When the (11-20) surface plane of PbScIO6 (P312, trigonal) (slab thickness = 8.1 Å) is calculated with HSEsol, the calculated minimum direct band gap is 3.320 eV.
We ran rVV10+SOC on NpOI (P4/nmm, tetragonal) (remark: doubtful) and found that its DOS near E_F (about ±0.2 eV) is 1.261 states/eV per atom.
When the (010) surface plane of TiSi3C4 (Cm, monoclinic) (slab thickness = 4.7 Å) is calculated with PBEsol, the E_vac − E_VBM is 4.78 eV.
When AlMnAg2S4 (C2, monoclinic) is calculated with optPBE-vdW, the DOS near E_F (about ±0.4 eV) is 0.343 states/eV per atom, the spin polarization ratio near the Fermi energy is 94.36 % and the maximum local spin moment is 3.804 μ_B.
We ran AM05 on KRbSb2S4 (C2, monoclinic) and found that its m_h* (harmonic average over directions) is 1.438 m_0.
When a neutral Hg interstitial (Hg_i) in HgFr2F6 (Fm-3m, cubic) (36-atom supercell, referenced to the pure elements) is calculated with r2SCAN, the E_f is -5.80 eV.
We ran vdW-DF3-opt2 on Br replacing S (BrS) (site 1 of 2) in HgSnS2 (P3m1, trigonal) (substitution level 1/18) and found that its calculated energy separation between the highest filled and lowest empty states is 0.000 eV.
When a neutral vacancy on the N sublattice (VN) in Ti6CN (P-31c, trigonal) (48-atom host supercell) is calculated with HSE06, the DOS near E_F (about ±0.4 eV) is 0.559 states/eV per atom.
We ran HSEsol on the (10-10) surface plane of CuAu5 (P-62m, hexagonal) (slab thickness = 12.7 Å) (remark: doubtful) and found that its work function is 4.96 eV.
We ran OFR2 on a neutral vacancy on the Pd sublattice (VPd) (site 6 of 7) in ZnPd14As (Amm2, orthorhombic) (32-atom host supercell) and found that its DOS near E_F (about ±0.4 eV) is 1.147 states/eV per atom.
We ran MS1 on SnCe3S8 (Pm-3m, cubic) and found that its DOS near E_F (about ±0.4 eV) is 0.612 states/eV per atom.
We ran r2SCAN on YInAlN3 (P21) and found that its lattice constant a is 6.059 angstrom, its lattice constant b is 5.344 angstrom and its c-axis lattice parameter is 6.065 angstrom.
We ran r2SCAN+SOC on the (10-10) surface plane of L11 CuAu (slab thickness = 12.2 Å) and found that its work function is 4.88 eV.
We ran PBEsol on the (110) surface plane of NiIrTiSc (F-43m, cubic) (slab thickness = 10.9 Å) and found that its DOS near E_F (about ±0.2 eV) is 0.808 states/eV per atom.
We ran LDA on Co2S25 (P1) (close pair) (remark: doubtful: it includes the strain energy of another functional's geometry) and found that its binding energy E_b of the defect pair (negative for attraction) is -1.386 eV.
When Cl replacing S (ClS) (site 1 of 2) in Nb2S (C2/m, monoclinic) (substitution level 1/12) is calculated with r2SCAN, the lattice constant a is 13.76 angstrom, the lattice constant b is 3.364 angstrom, the c-axis lattice parameter is 9.177 angstrom, the average distance from the dopant site to its 6 nearest neighbors is 2.670 angstrom and the per-atom volume change ΔV/V_0 is 0.190 %.